1. β-Si3N4(0001) with 6.0 F and 6.0 NH per nm², recoil ejection of NH from the surface, kick 50° from the outward normal at a random open azimuth to the group NH as a whole, which has 2 N-Si bonds to the surface and whose N lies 1.32 Å below the highest atom, 1.50 nm² cell at 0 K, one trajectory after a recoil of 11.63 eV: r²SCAN molecular dynamics magnetization integrated over the atomic spheres of the NH at 7.16 fs 0.00 Bohr magnetons, magnetization integrated over the atomic spheres of the NH at 19.71 fs 1.05 Bohr magnetons, magnetization integrated over the atomic spheres of the NH at 43.71 fs 1.23 Bohr magnetons, magnetization integrated over the atomic spheres of the NH at 64.84 fs 1.25 Bohr magnetons, magnetization integrated over the atomic spheres of the NH at 80.56 fs 1.26 Bohr magnetons, magnetization integrated over the atomic spheres of the NH at 94.06 fs 1.26 Bohr magnetons